* Ir-Sn compound Ir$_7$Sn [No. 225]: PET-OMAD-S (machine-learned potential) v$_L$ (polycrystal) 5.105 km/s, transverse elastic wave velocity in the polycrystal 2.974 km/s, Debye temperature from elastic constants 401.7 K
* Ta4FeIr3 [I4/mmm]: GGA-PBEsol (remark: doubtful) v$_L$ (polycrystal) 4.679 km/s
* NbAu2 [Fd-3m]: PET-OMat-S (machine-learned potential) v$_L$ (polycrystal) 3.666 km/s, transverse elastic wave velocity in the polycrystal 1.589 km/s, Debye temperature from elastic constants 202.1 K
* Pd-Cu compound Pd$_7$Cu [No. 225]: EAM (force field) v$_L$ (polycrystal) 4.693 km/s, transverse elastic wave velocity in the polycrystal 2.089 km/s, Debye temperature from elastic constants 288.3 K